Computed values

r2SCAN+rVV10, for the best-conducting or the mean polarisation run on Tl3TaS2 [R3m] (remark: above a zero of ε1 at 4.73 eV that is too damped to count) finished: lowest plasmon energy for the electric field along the most conductive direction or averaged over directions = 10.97 eV
G₀W₀@r2SCAN run on BiS2Sc4 [Cmcm, #63] finished: hot-electron lifetime at 2 eV (G0W0) = 3.6 fs, inelastic mean free path of electrons at 2 eV from one-shot GW = 0.6 nm, inelastic mean free path of electrons at 5 eV from one-shot GW = 0.3 nm, inelastic lifetime τ of 2 eV holes in the G0W0 approximation = 5.8 fs, hole IMFP at 2 eV (G0W0) = 4.4 nm
DFT (r2SCAN) run on AlC2P [I-42d, #122], (116)-oriented surface (remark: may be polar) finished: E_surf = 2.7 J/m²
r2SCAN+rVV10 run on GeHgSb2 [I-42d, #122] finished: volume per atom = 31 Å³/atom
DFT (r2SCAN) run on Mg7Y [P-6m2, #187] finished: maximum phonon frequency ω_max at the Gamma point (no NAC) = 253 1/cm, min. optical phonon freq. = 74 1/cm, ν(Y) for oscillation in unison with its own images = 133 1/cm
Boltzmann equation in PET-MAD, on a structure that the potential relaxed and DFT didn't run on Al6Ba3Ge2O16 [P1, #1], temperature: 300 finished: mean LTC at room temperature (phonon Boltzmann equation, machine-learned force field) = 1.54 W/m·K, largest principal value of the lattice thermal conductivity tensor at room temperature (machine learning interatomic potential, phonon BTE) = 2.02 W/m·K, lowest directional lattice thermal conductivity at room temperature from the Boltzmann transport equation with a machine-learning interatomic potential = 1.23 W/m·K, ratio of maximum to minimum directional lattice thermal conductivity at room temperature from the Boltzmann transport equation with a machine learning interatomic potential = 1.64, κ_L,avg (300 K, isotopically pure, BTE, MLIP) = 1.54 W/m·K, mean relative phonon linewidth at room temperature (BTE, machine-learning potential) = 3.42 %
r2SCAN+rVV10 run on trifluorosulfonium tetrafluoroborate [Cmc2_1, #36] finished: density ρ = 2.21 g/cm3, energy relative to competing phases = 19 meV atom⁻¹, crystal binding energy relative to isolated atoms = 4.06 eV per atom
DFT (r2SCAN) run on Mg9Si5 [P6_3/m, #176], (11-23)-oriented surface finished: work function Φ = 4.0 eV